Calculated properties

rhombohedral ordered Sc0.5Ga0.5N (11-20) surface [R-3m, No. 166], film 9.3 angstroms in thickness by PBEsol => electron affinity 2.90 eV
orthorhombic ordered Sn0.5Ge0.5O2 (010) surface [Cmmm, No. 65], film 9.8 angstroms in thickness by PBE => electron affinity 6.51 eV
Mo4SeS3Te4, neutral V_Mo (next to 2 S, 1 Se and 3 Te) in a sheet, simulation box of 36 atoms by HSE06 (remark: doubtful) => electron affinity 5.28 eV
chalcopyrite copper gallium diselenide (110) surface [I-42d, No. 122], film 11.9 angstroms in thickness by WC => electron affinity 4.16 eV [experimental value: CuGaSe2 (I-42d): electron affinity 4 eV]
monoclinic ordered GeS0.5Se0.5 [P21/m, No. 11], 2D form, 1-layer by PW91 => electron affinity 3.36 eV
ordered Mo0.5W0.5Se2, 2D form by HSE06@PBE => electron affinity 3.27 eV
YScInN3 [C2/m], (100) surface, 14.7 Å film by PBEsol => electron affinity 2.70 eV
Pt3S2Se4 [C2/m], sheet, 2 layers by PBE+D3(BJ) => electron affinity 4.62 eV
BiSbSe3, sheet by PBEsol => electron affinity 5.19 eV
gallium(II) sulfide, 2D form by LDA => electron affinity 3.81 eV
rhombohedral ordered Ga0.5Al0.5P (11-20) surface [R3m, No. 160], film 7.7 angstroms in thickness by HSE06@PBE => electron affinity 4.02 eV
orthorhombic antimony selenide [Pnma, No. 62], 2D form, 2-layer by HSE06@PBE => electron affinity 4.03 eV [experimental value: Sb2Se3 (Pnma): electron affinity 4.15 eV]
rhombohedral GST124 [R3m, No. 160], 2D form, 1-layer by rev-vdW-DF2 (remark: doubtful) => electron affinity 4.38 eV
tetragonal lithium aluminate (001) surface [P41212, No. 92], film 14.1 angstroms in thickness by HSE06 => electron affinity 1.98 eV
zincblende cadmium telluride (110) surface, film 9.4 angstroms in thickness by LDA => electron affinity 3.89 eV [experimental value: CdTe (zinc blende, F-43m): electron affinity 4.3 eV]
r-boron nitride, 2D form, 3-layer by LDA (remark: doubtful) => electron affinity 1.79 eV [experimental value: BN (cubic, F-43m): electron affinity -0.3 eV]
monoclinic BaSnS2 (010) surface [P21/c, No. 14], film 18.0 angstroms in thickness by PBE => electron affinity 1.95 eV
β-cristobalite SiO2 [I-42d], (110) surface, 12.5 Å film by revPBE+D3(BJ) => electron affinity 4.21 eV [experimental value: SiO2 (amorphous): electron affinity 0.9 eV (300 K, approximate)]
orthorhombic ordered Si0.5Ge0.5 (100) surface [Iba2, No. 45], H-terminated 10.2 Å slab by rev-vdW-DF2 => electron affinity 4.17 eV
rhombohedral Li4CdP2 (11-20) surface [R-3m, No. 166], film 4.4 angstroms in thickness by r²SCAN => electron affinity 2.32 eV
trigonal ordered CdS0.5Se0.5 (11-20) surface [P3m1, No. 156], film 8.6 angstroms in thickness by LDA => electron affinity 4.52 eV
trigonal In2AlP2As (11-20) surface [P3m1, No. 156], film 4.2 angstroms in thickness by r2SCAN+D3(BJ) => electron affinity 3.58 eV
trigonal CaZn2Sb2 (11-20) surface [P-3m1, No. 164], film 8.8 angstroms in thickness by PBEsol => electron affinity 3.31 eV
Cs2SnI6 [Fm-3m], (111) surface, 20.9 Å film by revPBE+D3(BJ) => electron affinity 5.31 eV